{"formula": "reaction Hf(CH3O)(MeCp)* → Hf(MeCp)* + CH3O* on Si-terminated HfSi(210) (axes b < c < a)", "xc": "rev-vdW-DF2", "r(Hf···O) of the scissile bond in the transition structure [Å]": 4.12, "abs(ν_imag) at the TS, rigid slab [cm^-1]": 117, "net Bader charge on the adsorbate in the activated complex [e]": -0.06, "zero-point energy contribution to the forward activation barrier [eV]": -0.02}